Simulation summary

## Fe2Rh3In (space group P-3m1)
r2SCAN meta-GGA results
magnetization M: 1.47 μ_B/atom

## intermetallic CoCu (space group #187)
DFT (PBEsol) results
magnetization M: 0.78 μ_B/atom

## manganese vanadium oxide (MnVO4) (space group #63), +3% uniaxial strain along [100]
BLYP results
magnetization M: 0.35 μ_B/atom

## tantalum chromium carbide (TaCrC2) (space group #166), on the lattice of TaWC2
AM05 results
magnetization M: 0.45 μ_B/atom

## Al2Mo (space group Fm-3m)
rSCAN results
remark: doubtful
magnetization M: 0.61 μ_B/atom

## H4MnO2Br2 (space group #12), +3% uniaxial strain along [010], other dimensions held
HSE06 hybrid DFT results
remark: not the ground state
magnetization M: 0.56 μ_B/atom

## vanadium germanide (VGe3) (space group #223)
DFT (PBE) results
magnetization M: 0.44 μ_B/atom

## Fe3TeO6 (space group R3), +1.5% uniaxial strain along [0001]
PBE+U results
magnetization M: 0.40 μ_B/atom

## spinel GeNi2O4
WC results
magnetization M: 0.57 μ_B/atom